At the HSE06 level, a N–N defect pair (N_O–N_O) in sinoite (Si₂N₂O) (charge +1, spin 1/2, about Cs symmetry, nucleus: Si with 1 O at 1.62 Å and 3 N at 1.72 to 1.75 Å, 5.59 Å from the atom with the most spin, mean of 2 alike) shows a net unpaired spin inside the atomic Voronoi polyhedron of 0.001 electrons. At the optB88-vdW//rev-vdW-DF2 level, SiH₂I₂(ads) → SiH₂I(ads) + I(ads) on Si-terminated Mo₃Si(110), CO-precovered at 3.0 nm⁻² (1.35 nm² of surface per periodic cell) (remark: the same calculation in rev-vdW-DF2 missed its lab check on clean surfaces' barriers; it may split as it lands) shows an activation energy (E_a) relative to the adsorbed reactant state of 0.18 eV.